First-principles data

Compound	Functional	Remark	Largest on-site spin moment [μ_B]
spinel CoGa2O4	LDA	not the ground state	2.491